Computed values

1. (001)-oriented polar orthorhombic Hf₀.₅Zr₀.₅O₂ (space group Pca2_1) between short-circuited titanium-terminated TiN(111) electrodes, 8 cation planes thick, ordered alloy, rock-salt TiN strained to fit the film, abrupt single-domain model, polarization counted from cubic fluorite, with 1 O removed for each outermost cation at its top interface: PBEsol on r2SCAN+rVV10 geometries (remark: not checked against measurements; a band edge is near the Fermi level in r2SCAN+rVV10, so carriers may spill into the film; such voltages were far off in lab checks, mostly with the wrong sign) Vbi at D = 0 (top electron barrier minus bottom) -0.02 V
2. the gas-phase ion-pair formation e⁻ + AuMe(PMe3) → Au(PMe3)⁺ + CH3⁻ + e⁻: PBE0-D3(BJ)//ωB97X-D3(BJ) (remark: not checked against measurements) thermodynamic threshold energy at 0 K 8.83 eV
3. Gd/F co-doped o-HfO₂ (nonpolar Pbcn, Gd on 3.12% of cation sites, F on 1.56% of anion sites), zero stress, one Hf₃₁GdO₆₃F special quasirandom structure (SQS): r²SCAN (remark: not checked against measurements) minimum pseudocubic lattice parameter 4.925 Å, second-longest pseudocubic lattice parameter 5.232 Å, longest pseudocubic lattice constant 5.746 Å
4. NbP in #109, free-standing [100] NW (diameter 0.49 nm), 4 atoms/cell, cell formula Nb₂P₂: PBEsol on rescaled r2SCAN geometries Fermi-level density of states D(EF) after broadening (EF lying in the energy gap) 0.358 states/(eV atom)
5. bare α-Al₂O₃(0001) slab, ordered monolayer of the thiol C6H5F9S (R-SH → RS* + H*, R = 1H,1H,2H,2H-perfluorohexyl, H* on a surface anion), areal density 2.56 nm⁻², 1-molecule supercell: BEEF-vdW on rev-vdW-DF2 geometries (remark: not checked against measurements) SAM formation energy per molecule vs the unfunctionalized surface and gas-phase precursor (negative if exothermic) -1.89 eV
6. the gas-phase dissociation Hf(NMe2)4⁺ → Hf(NMe2)3⁺ + NMe2: ωB97M-V//ωB97X-D3(BJ) (remark: not checked against measurements) dissociation energy (T = 0 K) 2.43 eV
7. gaseous Ti(OiPr)2, name: diisopropoxotitanium: ωB97X-D3(BJ) Ti–O distance (center to ligand) 1.820 Å, oxygen–titanium–oxygen angle 165 deg
8. nitrogen-on-oxygen substitutional defect in amorphous indium-gallium-zinc oxide (In:Ga:Zn molar ratio of 4:1:1), In–O bond distances of 2.08, 2.12 and 2.13 Å at this oxygen site before the defect is introduced: HSE (remark: a learned potential made the glass; not checked against measurements, and a related check on crystals missed; a single hole may be bound too weakly; one site in one model) (+1/0) CTL below the CBM 0.64 eV, (0/-1) CTL below the CBM -0.47 eV, (+1/0) CTL above the VBM 1.47 eV, (0/-1) CTL above the VBM 2.59 eV
9. reaction in which H₂O₂ in water oxidizes the silicon–germanium bond of the SiGe model cluster SiH₂(OH)-Ge(SiH₃)₃, explicit solvation by 3 extra waters, 1 molar etchant, oxidation in more than one elementary step: ωB97M-V/SMD//B3LYP-D4 (remark: this method missed its lab check) reactant-complex free energy at 25 °C, referenced to the free reactants 22.9 kJ mol⁻¹, Gibbs free energy of the first intermediate (adduct) relative to the separated reactants at 25 °C 75.4 kJ mol⁻¹, relative Gibbs energy of the adduct INT2 (25 °C, separated reactants as zero) 34.7 kJ mol⁻¹, Gibbs energy of the third transition state relative to the separated reactants (Ge-O forms, Si-Ge breaks, O-O breaks and 2 H transfers, 25 °C) 93.6 kJ/mol, Gibbs free energy of the product complex relative to the separated reactants at 25 °C -414.6 kJ mol⁻¹
10. Ga₂O₃ (amorphous), Ga atom (bonded to 4 O; 3.67 Å from the defect) at an O vacancy holding one H (charge +1; as H on metal; the missing O was bonded to 4 Ga; nearest metals Ga at 1.8 Å, Ga at 2.1 Å, Ga at 2.2 Å, Ga at 2.3 Å and Ga at 3.4 Å): r²SCAN (remark: such values missed their lab check; a learned potential made the glass) NQCC C_Q for Ga-71 16.1 MHz, electric field gradient asymmetry parameter 0.88
11. bare (100)-oriented silicon surface with asymmetric dimers in a primitive (2×2) pattern, surface Si atom (bonded to 4 Si, and to Si of the adsorbate; 1.7 Å below the adsorbate-free surface's top heavy atom) beside reacted SiCl2 (split into ClSi (on Si) and Cl (on Si)), 0.85 nm⁻² coverage: r2SCAN ΔSCF on r2SCAN+rVV10 geometries (remark: its lab check passed, but had no case like this; other products may be lower) Si 2p3/2 core ionization energy (relative to the vacuum level of the surface with no adsorbate, calibrated using one experimental peak) 104.39 eV, Si 2p3/2 binding energy shift relative to the substrate peak 0.14 eV, initial-state contribution to the Si 2p3/2 core-level shift relative to the substrate peak 0.16 eV, relaxation contribution to the Si 2p3/2 chemical shift with respect to the substrate peak -0.02 eV
12. gaseous NiCl2(thf), thf: tetrahydrofuran: PBE0-D3(BJ) dipole moment μ 6.31 D, HOMO eigenvalue -7.76 eV, theoretical E_LUMO − E_HOMO 4.43 eV, zero-point energy (ZPE) 318.8 kJ mol⁻¹, standard entropy S° at 298 K 444 J/(mol K), strongest IR band position (harmonic) 456 cm⁻¹
13. amorphous InGaZnO_x (In/Ga/Zn molar ratio 5/1/3), In atom (bonded to 6 O at 2.13 to 2.34 Å) (the higher in coupling of 2 such), non-defective cell, melt-quench realization 2: HSE06 on r2SCAN geometries (remark: such values missed their lab check, which had only other elements; a learned potential made the glass) nuclear quadrupole interaction constant C_Q(¹¹⁵In) 154 MHz
14. InGaZnO₄ in a low-density amorphous state at 4.75 g/cm³, In atom (neighbours O at 2.01, 2.05, 2.10, 2.14 and 2.49 Å; nearest metal Zn at 2.91 Å; 2.79 Å from the defect) at interstitial H (charge 0; as H on metal; nearest metals In at 2.3 Å, In at 2.5 Å, In at 2.6 Å, Ga at 2.7 Å and In at 2.8 Å): HSE06 on r2SCAN geometries (remark: a learned potential made the glass; the structure isn't a minimum in HSE06; this method's Ga and In couplings were 30 to 70% too small in two measured radicals; the isotropic part lacks core polarization; this form is never the stable one in HSE06) isotropic hyperfine parameter a for In-115 -51.7 MHz, smallest-magnitude principal value of the ¹¹⁵In hyperfine tensor -50.2 MHz, A_mid(¹¹⁵In) (hyperfine principal value of intermediate magnitude) -51.8 MHz, ¹¹⁵In hyperfine interaction along the principal axis of strongest coupling -53.2 MHz
15. cleavage of the Si-N bond in Si(NH₂)₃-N(SiH₃)₂ (Si3N4 cluster model) by aqueous HF in the presence of HCl, associative reaction path, 1 M etchant as a preformed complex, 3 added explicit waters: ωB97M-V/SMD//B3LYP-D4 (remark: this method missed its lab check; probably overstates the barrier, as another protonated group would leave first; ωB97M-V's Si-N barriers are far below those from measured etch rates) Gibbs energy of activation at 25 °C taken as the largest increase from the reactants or any preceding minimum 81.7 kJ mol⁻¹, log10 of the Eyring rate constant per bond (s⁻¹) at 25 °C and 1 M preassociated etchant -1.5
16. the aqueous cleavage of the P-F bond of [PH(O)2-F]⁻ by OH⁻, 3 further explicit waters, etchant at 1 mol/L, direct path with no adduct: PBE0-D3(BJ)/SMD//B3LYP-D4 (remark: this method missed its lab check; continuum solvation is poor at so high a charge) reactant-complex free energy at 25 °C, referenced to the free reactants 29.9 kJ mol⁻¹, ΔG(separated reactants → TS, 25 °C) for concerted P–O formation and P–F cleavage 85.5 kJ mol⁻¹, Gibbs free energy of the product complex relative to the separated reactants at 25 °C -40.7 kJ mol⁻¹
17. CNH₂ on a NiSi(010) surface terminated by both Ni and Si atoms (indexed with b < a < c): rev-vdW-DF2 (remark: this method missed its lab check) formation energy (gas-phase references: CH₄, NH₃, H₂) 1.15 eV
18. gaseous BF3(NCMe)⁻, doublet, anion of: (acetonitrile)trifluoroboron: ωB97X-D3(BJ) zero-point vibrational energy 1.571 eV
19. aqueous conversion of [Sn(OH)(H2O)3]⁺ (distorted seesaw, singlet) to [Sn(OH)(H2O)2]⁺ (trigonal pyramidal, singlet), mass-balanced with liquid-phase water: LC-ωPBE-D3(BJ)/SMD//B3LYP-D4 with no outer waters (remark: not checked against measurements) Gibbs energy change under standard-state conditions at 25 °C -2.4 kJ mol⁻¹
20. a regular Si-O bond near the interface of nitrided SiO2 on Si(001), 0.9 Å into the amorphous SiO2 from interface 1, total charge 0, reaction: among the atoms of Si-O + H2, a step that breaks H-H and forms Si-H and O-H: r2SCAN+rVV10 + transition-state theory with a kT/h prefactor (remark: one path at one site in one model; a more direct path may be much lower; a higher saddle may be missing; not checked against measurements) order of magnitude, log10(k/s⁻¹), of the forward rate with zero-point vibrational energy correction at 125 °C -26.8, order of magnitude, log10(k/s⁻¹), of the forward rate with zero-point vibrational energy correction at 400 °C -10.3, log10 of the backward rate constant in s⁻¹, including ZPE correction, at 125 °C 5.5, log10 of the backward rate constant in s⁻¹, including ZPE correction, at 400 °C 8.8
21. H/Si(001)-(2×1) with one subsurface P atom under the active site, reaction Si3H8(g) + H* → SiH3* + Si2H6(g) (exchange with a surface group; the molecule's Si atom gives one of its own H atoms to the leaving group, and takes the surface's) at a surface Si atom, surface supercell of 2.36 nm²: transition-state theory on HSE06-D3(BJ)//r2SCAN+rVV10 (remark: not checked against measurements; its electronic state is in doubt; other bonds change too) log10(rate/s⁻¹) per free site from the gas at 1 Torr, 400 °C -6.3, log10(rate/s⁻¹) per free site from the gas at 1 Torr, 600 °C -4.3, log10(rate/s⁻¹) per free site from the gas at 1 Torr, 800 °C -3.0, log10(rate/s⁻¹) per free site from the gas at 1 Torr, 1000 °C -2.0, log₁₀ of the first-order rate constant for reaction from the adsorbed state, in s⁻¹, at 400 °C 1.2, log₁₀ of the first-order rate constant for reaction from the adsorbed state, in s⁻¹, at 600 °C 4.1
22. Ta(NH₃)Br₂(ads) → Ta(NH₂)Br₂(ads) + H(ads) on ε-TaN(101̄1) (N termination): harmonic transition-state theory on optB88-vdW//rev-vdW-DF2 (remark: the same calculation in rev-vdW-DF2 missed its lab check on barriers) log₁₀ of the forward rate constant kf (s⁻¹) at 200 °C 3.7, log₁₀ of the forward rate constant kf (s⁻¹) at 300 °C 5.1, log₁₀ of the forward rate constant kf (s⁻¹) at 400 °C 6.0, log10(k_rev/s⁻¹) at 300 °C, per site at unit coverages -6.8
23. reaction Ru(C2H5)Cp(CO)* → RuCp(CO)* + C2H5* on Ru(0001): r2SCAN+rVV10//rev-vdW-DF2 (remark: this method puts whole depositions too far uphill) ΔE_rxn (species adsorbed separately) -0.65 eV
24. amorphous In-Ga-Zn oxide (In:Ga:Zn = 1:1:4), metal with a share of the trapped electrons at an O vacancy holding one H (charge -1; with two electrons trapped on metals): LAK ΔSCF on r2SCAN geometries (remark: not checked against measurements; a learned potential made the glass; without the cell's charged background, about 0.2 eV higher per unit of positive charge; most sites may ionize in a larger cell; some sites include a lasting rearrangement of the glass; most sites are probably less stable than at charge +1) mean In 3d core-level binding-energy shift over 8 In sites (relative to the In mean in the defect-free film) -0.50 eV, In 3d BE shift vs. the defect-free film's In mean (lowest of 8 In sites) -0.97 eV, In 3d binding energy minus its mean over In atoms in the defect-free film, highest of 8 sites where the atom in question is In -0.01 eV, mean Zn 2p core-level binding-energy shift over 10 Zn sites (relative to the Zn mean in the defect-free film) -0.04 eV, Zn 2p BE shift vs. the defect-free film's Zn mean (lowest of 10 Zn sites) -0.34 eV, Zn 2p binding energy minus its mean over Zn atoms in the defect-free film, highest of 10 sites where the atom in question is Zn 0.37 eV
25. monoclinic HfO2 in P21/c, Nb on Hf's site: DD-RSH-CAM (remark: less sure for a partly filled d or f shell; a charge may not be stable; this method missed its lab check) (-1/-2) CTL above the VBM 6.74 eV, (-1/-2) CTL below the CBM 0.04 eV
26. two-atom system of uncharged Sr and La in free space, minimum-energy electronic state among those found: scalar-relativistic r2SCAN energy of the HOMO with the atoms 0.8 Å apart -2.65 eV, energy of the HOMO with the atoms 0.9 Å apart -3.00 eV, energy of the HOMO with the atoms 1 Å apart -3.23 eV, energy of the HOMO with the atoms 1.1 Å apart -3.56 eV, energy of the HOMO with the atoms 1.2 Å apart -3.20 eV, energy of the HOMO with the atoms 1.3 Å apart -3.77 eV
27. aqueous-phase reaction in which H₂O₂ oxidizes the Si-H bond of a SiH(GeH₃)F-H cluster used to model SiGe, explicit solvation by 3 extra waters, 1 molar etchant, oxidation in more than one elementary step: LC-ωPBE-D3(BJ)/SMD//B3LYP-D4 (remark: this method missed its lab check) reactant-complex free energy at 25 °C, referenced to the free reactants 24.2 kJ mol⁻¹, free energy ΔG of the reaction intermediate referenced to infinitely separated reactants (adduct, 25 °C) 38.5 kJ mol⁻¹, G(TS2) − G(separated reactants) at 25 °C (TS2: H–O formation, Si–H and O–O cleavage) 123.2 kJ mol⁻¹, Gibbs free energy of the product complex relative to the separated reactants at 25 °C -426.3 kJ mol⁻¹
28. wurtzite Ga₀.₇₅Sc₀.₂₅N containing 33.3 at.% aluminum relative to total cations, zero stress, single Ga₂₀Al₁₆Sc₁₂N₄₈ SQS, homogeneous polarization switching via the nonpolar h-BN-like phase: r²SCAN (remark: the same calculation in r2SCAN+rVV10 missed its lab check; real films switch at far lower fields) theoretical intrinsic coercivity from the steepest slope of the polarization-reversal path, forward 24.5 MV/cm, Ec,int from the path's maximum slope, backward direction 23.9 MV/cm
29. two-atom system of uncharged In and Hg in free space, lowest electronic state found, relative to the separated-atom limit: scalar-relativistic ωB97M-V (remark: not checked against measurements) E_int at R = 0.9 Å 517.4 eV, E_int at R = 1 Å 331.0 eV, E_int at R = 1.1 Å 216.0 eV, E_int at R = 1.2 Å 143.0 eV, E_int at R = 1.3 Å 93.87 eV, E_int at R = 1.4 Å 61.83 eV
30. InN in #186, threading screw dislocation (TSD), Burgers vector [0001], line along [0001], core structure: double 6 ring, with its middle columns unbonded, dipole array with cores 21 Å apart: HSE06 on r2SCAN geometries (remark: not checked against measurements; the cell has little or no gap, so it may not be converged) E/L (core + elastic) 2.848 eV/Å
31. reactant complex of the gas-phase abstraction Ni(EtCp)2 + OH → Ni(cyclo[C(CHCH3)CHCHCHCH])(EtCp) + H2O, calculated as a doublet: ωB97X-D3(BJ) distance between the C and H atoms whose bond is broken in the reaction 1.10 Å, C-H MBO (bond broken on reaction) 0.92, O–H distance (bond formed in the reaction) 2.89 Å, oxygen-hydrogen bond order from Mayer analysis for the bond that the reaction forms 0.00
32. electron-attachment-induced fragmentation of vapor-phase GaClI into GaCl⁻ and neutral I: PBE0-D3(BJ)//ωB97X-D3(BJ) (remark: not checked against measurements) thermodynamic threshold energy at 0 K 0.77 eV